We ran PET-OMAD-S (machine-learned potential) on Ge3Se4O2 (#1) (under biaxial strain of -1.2% in the (010) plane) and found that its energy relative to the unstrained cell is 1.317 meV/atom and its mean in-plane stress, positive in tension is -0.747 GPa.
We ran PBEsol on B3As2Sb (I-4m2) (+6.75% shear strain between [001] and [110]) and found that its lowest optical phonon at the zone centre (negative if imaginary) is 131.2 cm⁻¹, its mean lattice thermal conductivity at 300 K is 249.8 W/(m K), its lattice thermal conductivity across the c axis at 300 K is 295.4 W/(m K) and its mean lattice thermal conductivity at 300 K with a single isotope of each element is 294.0 W/(m K).
When PdPtS2 (#98) is calculated with mBJ, the hole mass (harmonic mean over directions) is 0.710 m_e.
We ran HSE06 on SrOs2O6 (#162) (under biaxial strain of +0.5% in the (0001) plane) and found that its energy relative to the unstrained cell is 0.646 meV/atom and its mean in-plane stress, positive in tension is 1.416 GPa.
We ran SOGGA on LiBa2RuO6 (#225) and found that its volume is 12.6 Å³/atom.
We ran PBEsol on Ca2SbF (#59) and found that its formation energy is -2.07 eV/atom.
When MgMnNi4Au2N2 (#139) is calculated with r²SCAN (remark: not the ground state), the net magnetic moment is 0.37 μB/atom.
We ran r²SCAN on LaSi2NbO8 (#82) and found that its computed smallest direct gap is 2.792 eV.
We ran PBEsol on hawleyite (CdS) (+2% axial strain along [110] at fixed cross-section) and found that its energy relative to the unstrained cell is 2.717 meV/atom and its uniaxial stress, positive in tension is 1.774 GPa.
When SrAl2C2 (#164) is calculated with r²SCAN, the density is 3.893 g/cm³, the mean distance to the nearest neighbour is 2.237 Å, the lattice constant a is 3.519 Å, the lattice constant c is 6.587 Å and the mean distance from the Sr site to its 12 nearest neighbours is 3.017 Å.
When K2ScTlI6 (#146) is calculated with PET-OMAD-S (machine-learned potential), the elastic constant C44 is 6.47 GPa, the Poisson's ratio (Hill average) is 0.354, the longitudinal speed of sound in a polycrystal is 2.020 km/s, the transverse speed of sound in a polycrystal is 0.960 km/s and the elastic Debye temperature is 91.84 K.
When TaMoW6 (#65) is calculated with BLYP, the density of states within about 0.2 eV of the Fermi level is 0.474 states/eV per atom.
When AlGa2As2Sb (#156) is calculated with WC, the volume is 24.8 Å³/atom.
We ran LDA on TaFeNi2 (#139) and found that its density of states within about 0.4 eV of the Fermi level is 0.870 states/eV per atom, its spin polarisation near the Fermi level is -44.91 % and its largest spin moment on one atom is 1.535 μB.
When BaAu4Sb (F-43m) is calculated with optB88-vdW, the computed band gap is 0.00 eV.
When Mg2PtAg (Fm-3m) is calculated with r²SCAN, the bulk modulus is 101 GPa.